Calculated properties

[DFT-PBEsol] Rb2NaAs (Cmcm) (remark: doubtful: the gap is so narrow that the bands may be crossed or inverted): theoretical VBM–CBM gap = 0.13 eV